DFT (LDA) gives wurtzite GaN with B on 4.17% of the cation sites ((0001) film at +1% biaxial strain, one quasi-random Ga46B2N48 cell, single domain) (remark: the same calculation in r2SCAN+rVV10 missed its lab check) a d<sub>33</sub>,f along the film normal of 2.24 pm/V.

r²SCAN+rVV10//rev-vdW-DF2 gives CH2CNH adsorbed on Si-terminated TaSi2(10-12) (remark: the same calculation in rev-vdW-DF2 missed its lab check on binding energies) a G<sub>ads</sub> (harmonic), 10 Pa, 200 °C of -1.18 eV, a G<sub>ads</sub> (harmonic), 10 Pa, 300 °C of -0.89 eV and a G<sub>ads</sub> (harmonic), 10 Pa, 400 °C of -0.60 eV.

B2GP-PLYP-D3(BJ)//ωB97X-D3(BJ) predicts that the gas-phase ion-pair formation e⁻ + SbHMe2 → SbHMe⁺ + CH3⁻ + e⁻ (remark: not checked against measurements) has a 0 K thermochemical limit for the reaction of 10.43 eV.

DFT-r2SCAN gives Rh on Ga's site in InGaZnO4 (space group P2/m) (Ga and Zn ordered in rows, charge +2) (remark: such values missed their lab check, which had only other elements) a defect-induced change in the 2p binding energy of one gallium atom 3.2 Å from the center of the defect (initial-state model, relative to the perfect crystal) of 0.95 eV, an initial-state Zn 2p core-level binding-energy shift relative to the perfect crystal, averaged over 2 atoms 3.2 Å from the defect center of 0.89 eV, an initial-state Ga 2p core-level binding-energy shift relative to the perfect crystal, averaged over 2 atoms 3.4 Å from the defect center of 0.92 eV, a zinc 2p initial-state chemical shift in binding energy, referenced to the perfect lattice and averaged over the 2 atoms in the lower-valued of 2 distinct sets lying 3.4 Å from the centre of the defect of 1.04 eV, an average initial-state Zn 2p core-level shift (CLS, binding-energy scale) from pristine bulk for 2 atoms in the shell 3.4 Å from the defect center, higher in value of the shell's 2 environments of 1.19 eV and a defect-induced change in the 3d binding energy of one indium atom 3.7 Å from the center of the defect (initial-state model, relative to the perfect crystal) of 0.55 eV.